Calculated properties

Compound	Symmetry	Case	Functional	Remark	Result
amorphous gallium zinc oxide with an atomic Ga:Zn ratio of 5:1	-	O atom (bonded to 2 Ga and 1 Zn; 2.82 Å from the defect) at an O vacancy holding two H (charge 0; as two H on metals; the missing O was bonded to 3 Ga; nearest metals Ga at 1.9 Å, Ga at 2.1 Å, Ga at 2.6 Å, Ga at 3.0 Å and Ga at 3.4 Å)	LAK on r2SCAN geometries	such values missed their lab check; a learned potential made the glass; the sign means little, as η is near 1	¹⁷O quadrupole coupling constant (C_Q) 5.03 MHz
TaCl5 adsorbate on a hydroxylated monoclinic HfO2(001) surface with a bridging OH coverage of 7.6 per nm²	-	coverage 0.95 per nm², intact	HSE06-D3//r2SCAN+rVV10	not checked against measurements	adsorption energy E_ads (negative = exothermic) -2.58 eV
a-In–Ga–Zn–O with cation ratio In:Ga:Zn = 3:2:1	-	In atom (neighbours O at 2.11, 2.19, 2.19, 2.19 and 2.25 Å; H at 1.89 Å; nearest metal Ga at 3.07 Å; 1.89 Å from the defect) at an O vacancy holding one H (charge -1; as H on metal; the missing O was bonded to 2 In and 1 Ga; nearest metals In at 1.9 Å, In at 2.1 Å, Ga at 2.4 Å, Ga at 3.3 Å and Ga at 3.4 Å)	LAK on r2SCAN geometries	such values missed their lab check, which had only other elements; a learned potential made the glass; it may ionize in a larger cell; metals trap two of the electrons, and in HSE06 such forms are almost never as stable as charge +1	¹¹⁵In NMR quadrupolar coupling parameter C_Q 149 MHz; η (EFG) 0.56
AsH3 adsorbate on a clean GaN(10-10) substrate	-	coverage 1.01 per nm², intact	rev-vdW-DF2//r2SCAN+rVV10	not checked against measurements	adsorption energy E_ads (negative = exothermic) -0.74 eV
CH3CH2OH* → CH3CHOH* + H* on Cp-precovered Ir(111) (1.9 Cp/nm²)	-	1.61 nm² cell	rev-vdW-DF2	the layer has a lower arrangement that the search missed	stretched C-H bond length in the TS geometry (bond breaking) 1.55 Å; ν‡ (magnitude of the imaginary frequency, fixed slab) 779 cm^-1; Q_ads^TS (Bader, net) 0.05 e; ZPVE correction to the forward barrier height -0.15 eV
V_O centre in the near-interface region of the SiO2/4H-SiC(1-100) system	-	2.0 Å into the amorphous SiO2 from interface 1, at a site bonded to 2 Si	DFT-r2SCAN	one site in one model; one charge is only metastable; a nearby site is lower; a lower state of another sort isn't counted; the same calculation in HSE06 missed its lab check	+2/0 CTL referenced to the 4H-SiC VBM -0.81 eV
Pca2_1 HfO2 with 12.5 cat.% La clustered on adjacent cation sites and compensating V_O on 3.12% of O sites	-	stress-free, Hf28La4O62 cell, uniform polarization reversal through the tetragonal structure	HSE06 on r2SCAN+rVV10 geometries	the polar phase is strongly distorted	theoretical band gap (at the transition state) 5.77 eV
N on O's site near the interface of amorphous Al2O3 on amorphous InGaZn4O7	-	5.2 Å into the amorphous Al2O3 from interface 1, at a site bonded to 3 Al	TASK	one site in one model; the same calculation in HSE06 missed its lab check	ε(+1/-1) − E_VBM, a-InGaZn4O7 1.07 eV
rock-salt MgO	-	mercury substitutional on magnesium, net spin 1 μB at charge -1 and 0 μB at charge -2	DD-r2SCAN	-	configuration coordinate displacement ΔQ for the -1/-2 transition 1.26 amu^½ Å; max. atomic displacement, -1/-2 0.09 Å
rutile SnO2	P42/mnm	Fe on Sn's site, net spin 4 μB at charge 0 and 5 μB at charge -1	DD-r2SCAN + one-dimensional multiphonon theory with HSE06 coupling	from an extrapolated curve; other routes probably dominate; such values missed their lab check badly, and real capture can be far faster	direct multiphonon hole capture cross-section at 300 K, charge state -1 9.4e-18 cm²
clean (010)-oriented NiSi surface (Pnma convention, b shorter than a and c)	-	C atom (bonded to 3 H and C; one of 6 alike) of intact adsorbed SiH2(NHtBu)2, coverage 0.44 per nm²	r2SCAN ΔSCF on r2SCAN+rVV10 geometries	not checked against measurements; the thin slab distorts; the surface is metastable, as it has a lower form; the hole is probably overscreened in this small cell	core-level C 1s binding-energy shift (relative to C bonded to 3 H and C in gaseous SiH2(NHtBu)2, after adding the adsorbate-free surface's work function) 0.09 eV; final-state (screening) part of the C 1s shift (relative to C bonded to 3 H and C in gaseous SiH2(NHtBu)2, after adding the adsorbate-free surface's work function) -1.05 eV
Si2N2O	Cmc21, #36	fluorine substitutional on oxygen neighboring a phosphorus substitutional on silicon, charge -1, spin 1/2, about C1 symmetry, nucleus: F with 1 Si at 1.59 Å, part of the defect, 3.33 Å from the atom with the most spin	r2SCAN on HSE06 geometries	this charge is never the stable one	spin density integrated over the atom's Voronoi cell 0.000 electrons
baddeleyite (ZrO2)	-	yttrium substitutional on zirconium neighboring hydrogen at an interstitial site, charge +1, spin 1/2, about C1 symmetry, nucleus: O with 3 Zr at 2.06 to 2.14 Å, 4.96 Å from the atom with the most spin	r2SCAN on HSE06 geometries	a lower, rearranged state exists	¹⁷O nuclear quadrupole coupling e²Qq/h 0.84 MHz; spin density integrated over the atom's Voronoi cell 0.034 electrons
bare (0001)-oriented Ru	-	band of the rock of CH2 bonded to C and three Ru (one mode per cell) at the reacting site before the step Et* → CH2=CH2* + H* (earlier: Et is adsorbed alone), 1.0 nm² cell	DFT-PBEsol	not checked against measurements	infrared intensity I⊥ (per cell, field perpendicular to the surface plane) 0.0 km/mol
beta-Ga2O3	-	selenium substitutional on oxygen, on the O site with 4 Ga neighbours at a mean 2.01 Å, net spin 0 μB at charge +6 and 1 μB at charge +5	HISS	it has rearranged away from the named sites; one charge is never the lowest (negative U); an unsure charge correction; such values missed their lab check	vertical transition energy for radiative electron capture, initial charge state +6 1.17 eV
zinc-blende GaP	F-43m	Re on Ga's site	DFT-r2SCAN	-	nearest-neighbor Re-P distance (charge state +1) 2.31 Å; distance of the Re atom from the lattice site, charge +1 0.04 Å; nearest-neighbor Re-P distance (charge state 0) 2.30 Å; distance of the Re atom from the lattice site, charge 0 0.03 Å; nearest-neighbor Re-P distance (charge state -1) 2.28 Å; distance of the Re atom from the lattice site, charge -1 0.08 Å
o-Hf0.5Zr0.5O2(100) on a-SiO2	-	Si atom (bonded to 3 O at 1.60 to 1.63 Å and 1 Si at 2.38 Å; 1.4 Å from the defect's centre; 4.9 Å into the amorphous SiO2 from the interface) at an O vacancy (charge 0; 5.7 Å into the amorphous SiO2 from the interface) in a stack	r2SCAN ΔSCF on HSE06 geometries	atoms' shifts narrowly missed their lab check; one small model of the interface; the alloy is an ordered stand-in; the frozen core made Si's shifts 12% too large in test molecules	Si 2p binding energy shift with respect to the same atom without the defect -0.83 eV
the reaction Ru(CH3C(CH2)CH3)Cl3* → RuCl3* + CH3C(CH2)CH3* on Al/Ru-terminated RuAl(110)	-	-	optB88-vdW//rev-vdW-DF2	the same calculation in rev-vdW-DF2 missed its lab check; the barrier may be far too high, as the path may not begin at the reactant's lowest pose	activation energy (Ea) relative to the adsorbed reactant state 0.41 eV
interstitial oxygen in amorphous InGaZnO4 quenched at 3 K/ps	-	-	DFT-HSE06	a learned potential made the glass; not checked against measurements, and a related check on crystals missed	spread (1σ) of the 0/-2 defect transition level over sites 0.20 eV; standard deviation σ of the site-resolved (0/-2) charge-state transition levels referenced to the valence-band maximum 0.18 eV
a-In–Ga–Zn–O with cation ratio In:Ga:Zn = 2:1:3	-	Zn atom (neighbours O at 1.92, 1.98 and 2.01 Å; H at 1.75 Å; nearest metal Zn at 2.68 Å; 1.75 Å from the defect) at an O vacancy holding one H (charge -1; as H on metal; the missing O was bonded to 1 In and 3 Zn; nearest metals Zn at 2.0 Å, Zn at 2.2 Å, In at 2.2 Å, Zn at 2.4 Å and Zn at 3.2 Å)	HSE06 on r2SCAN geometries	such values missed their lab check; a learned potential made the glass; it may ionize in a larger cell; metals trap two of the electrons, and in HSE06 such forms are almost never as stable as charge +1	electric quadrupole interaction constant C_Q(⁶⁷Zn) -10.1 MHz; η (EFG) 0.76
c-Si	-	substitutional germanium atom neighboring a substitutional zinc atom, net spin 2 μB at charge 0 and 1 μB at charge -1	DD-r2SCAN	the spin is unsure; such values missed their lab check	vertical transition energy for radiative electron capture, initial charge state 0 0.74 eV; vertical hole photoionization energy of the defect in charge state 0 0.41 eV
Zr(CH3)F3* + H* ⟶ ZrF3* + CH4* on the Al-terminated (110) slab of ZrAl3 in the D0₂₃ structure	-	-	harmonic transition-state theory on r2SCAN+rVV10//rev-vdW-DF2	the same calculation in rev-vdW-DF2 missed its lab check on barriers; the saddle is only one stage's, and another may be higher; DFT didn't follow the whole path	log10 of the forward rate coefficient in s⁻¹ per surface site at 200 °C, for unit coverages of the reactants 3.3; log10 of the forward rate coefficient in s⁻¹ per surface site at 300 °C, for unit coverages of the reactants 5.1; log10 of the forward rate coefficient in s⁻¹ per surface site at 400 °C, for unit coverages of the reactants 6.4; log10 of the reverse rate coefficient in s⁻¹ per surface site at 300 °C, for unit coverages of the reacting species 7.7
zinc-blende InP	-	palladium substitutional on indium, net spin 2 μB at charge -1 and 1 μB at charge -2	DD-r2SCAN	the spin is unsure; such barriers missed their lab check, and real ones can be far lower	Eb (Marcus), electron capture, q = -1 0.00 eV; nonradiative hole capture barrier in the Marcus approximation, charge state -2 before capture 1.93 eV
quartz (SiO2)	P3221, #154	fluorine substitutional on oxygen neighboring hydrogen at an interstitial site, net spin 1 μB at charge -1 and 0 μB at charge -2	DD-r2SCAN	it has rearranged away from the named sites; one charge is never the lowest (negative U); the pair isn't bound at some charges	configuration coordinate displacement ΔQ for the -1/-2 transition 3.56 amu^½ Å; max. atomic displacement, -1/-2 0.67 Å
P substituting for the Si of a Si dangling bond back-bonded to two N and one O, near the Si2N2O/Si(001) interface	-	3.4 Å into the amorphous Si2N2O from interface 2	DFT-HSE06	one site in one model	total spin magnetisation in charge state +1 1 Bohr magnetons; closest-neighbor bond length of the P atom, to O, charge state +1 1.577 Å; IAO charge of the P atom, charge state +1 1.57 e; largest atomic Hirshfeld spin population, on P, charge state +1 0.55 Bohr magnetons
O vacancy near the SiO2/Si(001) interface (model 3)	-	0.4 Å into the amorphous SiO2 from interface 1, at a site bonded to 2 Si	TASK	one site in one model; the same calculation in HSE06 missed its lab check	defect effective U parameter centered on charge state +1 -3.11 eV
WSi2	I4/mmm	interstitial H, under 1 bar of H2, if no compound forms	RPBE on rescaled r2SCAN geometries	not checked against measurements	log10 of the equilibrium concentration of dissolved H in atoms per host atom at 100 °C -24.3; log10 of the equilibrium concentration of dissolved H in atoms per host atom at 400 °C -15.0; log10 of the equilibrium concentration of dissolved H in atoms per host atom at 800 °C -10.7
Re segregant at the Ta-terminated Cu(111)/WC-type TaN(0001) coincidence interface	-	one solute atom per 0.66 nm², matched at 4:3 surface cells, rotated by 30°, TaN strained by -0.6% and -0.6%	DFT-r2SCAN	this method missed its lab check; an idealized interface, with no sites tried inside the TaN; the host has moments that may be an artifact; the conductor would break within itself first	Rice-Wang ΔW_sep per solute, solute retained on the cleaved Cu surface (< 0 embrittling) 1.46 eV; change in work of separation per unit area (solute on the Cu fracture surface) 0.35 J m-2
Ta-N bond-breaking reaction in wet etching of an oxidized tantalum nitride surface (modeled as the cluster TaO(OH)2-NHTaO(OH)2) by aqueous HF2⁻	-	3 further explicit waters, etchant at 1 mol/L, a path on which the metal first binds the new group	LC-ωPBE-D3(BJ)/SMD//B3LYP-D4	this method missed its lab check; includes the metal's uptake of water; the metal may hold too few waters; forms with a further bridge, which can be much lower, were left out	ΔG_TS1 relative to the sum of the isolated reactants (Ta–F bond making, T = 25 °C) -103.3 kJ mol⁻¹; ΔG(INT1) at 25 °C relative to separated reactants (scissile bond intact, incoming non-water ligand coordinated to the metal) -163.5 kJ mol⁻¹; ΔG(TS2, Ta–F formation + H transfer) vs. separated reactants at 25 °C -124.2 kJ mol⁻¹; G(INT2) − G(separated reactants) at 25 °C (bond intact, new non-aqua ligand on the metal) -187.5 kJ mol⁻¹; ΔG‡ for Ta-N bond cleavage via TS3 measured from the separated reactants at 25 °C -135.5 kJ mol⁻¹
CH3CHOH on CO-precovered Mo(110) (10.7 CO/nm²)	-	1.12 nm² cell	rev-vdW-DF2	this method missed its lab check on clean surfaces; includes a transfer of charge that depends on the cell, and is probably overstated; it binds differently on the clean surface	ΔE_ads relative to the clean surface (positive = weaker adsorption) 0.75 eV
bare θ-TaN(0001), ending in Ta	-	ordered monolayer of the carboxylic acid C13H26O2 (R-COOH → RCOO* + ½ H2, R = dodecyl), 4.48 molecules per nm², 1 per cell	rev-vdW-DF2	a carboxylate has bent over, and binds through its carbon too	tail gauche bond count 0 per cell; average number of molecule–surface bonds 9 per molecule; mean bonding distance between oxygen in the molecule and tantalum in the surface 2.29 Å; mean bonding distance between carbon in the molecule and tantalum in the surface 2.49 Å
Ag(111) (clean surface)	-	ordered monolayer of the alkyne C20H38 (R-C≡CH → RCC* + ½ H2, R = octadecyl), 4.63 molecules per nm², 1 per cell	BEEF-vdW on rev-vdW-DF2 geometries	this kind of calculation missed its lab check; such changes were mostly too negative	change in work function after coating (Δφ) -1.41 eV